DFT results

| Compound | Symmetry | System | Method | Density of states within about 0.2 eV of the Fermi energy [states/eV per atom] |
|---|---|---|---|---|
| monoclinic Pt$_{5}$Sn | C2/m | (100)-oriented surface, 8.3-Å-thick slab | r2SCAN | 0.950 |
| cubic Sc$_{2}$IrAg | Fm$\bar{3}$m | (110)-oriented surface, 6.9-Å-thick slab | r2SCAN | 0.798 |